Calculated properties

Q: What does PBEsol give for BiInSe₂ (R3m)?
A: The formation energy is -0.34 eV atom⁻¹.

Task: estimate the HSE06 result for HfTaTi₂N₂ (Pm).
Answer: formation energy -1.26 eV atom⁻¹

Task: estimate the PET-OMat-S (machine-learned potential) result for AlNi₂Cu₃ (P6/mmm).
Answer: formation energy -0.01 eV atom⁻¹

Q: What does HSE06 give for CsMg2GaSe4 (I-42m)?
A: The formation energy is -1.11 eV atom⁻¹.

Task: estimate the LDA result for Rb2Cd2SnTe4 (C2/m) (remark: doubtful: it includes the strain energy of another functional's geometry).
Answer: formation energy -0.58 eV atom⁻¹

Q: What does LDA give for GaGe₂Sb (I-42d)?
A: The formation energy is 0.03 eV atom⁻¹.

Q: What does LDA give for Sc₆InN₇ (R-3) (remark: doubtful: it includes the strain energy of another functional's geometry)?
A: The formation energy is -2.22 eV atom⁻¹.

Task: estimate the LDA result for ordered Ga₀.₂₅In₀.₇₅As₀.₅P₀.₂₅Sb₀.₂₅ (Pm).
Answer: formation energy -0.15 eV atom⁻¹

Task: estimate the WC result for YTi₂InC (P4/mmm).
Answer: formation energy -0.51 eV atom⁻¹

Q: What does MACE-MPA-0 (machine-learned potential) give for LaPtGe₂Si (I4mm)?
A: The formation energy is -0.80 eV atom⁻¹.

Task: estimate the TPSS result for Li2MgGeSe3S (P1).
Answer: formation energy -1.00 eV atom⁻¹

Task: estimate the MACE-MPA-0+D3(BJ) (machine-learned potential) result for MgCd₂Zn₃Te₆ (Cm).
Answer: formation energy -0.42 eV atom⁻¹

Task: estimate the r²SCAN+rVV10 result for Pb3Zn2S4Te (R3m) (remark: doubtful: it includes the strain energy of another functional's geometry).
Answer: formation energy -0.56 eV atom⁻¹

Task: estimate the LDA result for CuAgCdSnSSe₃ (P1) (remark: doubtful: it includes the strain energy of another functional's geometry).
Answer: formation energy -0.31 eV atom⁻¹

Task: estimate the HSE06 result for Rb₂AsPSe₆ (Imm2).
Answer: formation energy -0.55 eV atom⁻¹

Q: What does MACE-MPA-0+D3(BJ) (machine-learned potential) give for Zn₃NCl₂I (Pm)?
A: The formation energy is -0.72 eV atom⁻¹.

Task: estimate the vdW-DF-cx result for HfTiAg (P4/nmm) (remark: doubtful: it includes the strain energy of another functional's geometry).
Answer: formation energy -0.07 eV atom⁻¹

Task: estimate the MS-PBEl result for ZnZr₃ (P-6m2).
Answer: formation energy 0.02 eV atom⁻¹

Q: What does HSE06 give for AgSeO3 (P21/m) (remark: doubtful: it includes the strain energy of another functional's geometry)?
A: The formation energy is -0.32 eV atom⁻¹.

Q: What does mBEEF give for AsSb3Se2Te4 (R3m) (remark: doubtful: it includes the strain energy of another functional's geometry)?
A: The formation energy is -0.10 eV atom⁻¹.

Q: What does MACE-MPA-0 (machine-learned potential) give for Be4Se3O (Amm2)?
A: The formation energy is -1.01 eV atom⁻¹.

Q: What does r2SCAN give for Zn5S2SeTe2 (R3m)?
A: The formation energy is -0.73 eV atom⁻¹.

Task: estimate the LDA result for WTa2S5Te (P3m1).
Answer: formation energy -0.96 eV atom⁻¹

Q: What does MACE-MPA-0 (machine-learned potential) give for Zr₄C₅ (I4/m)?
A: The formation energy is -0.08 eV atom⁻¹.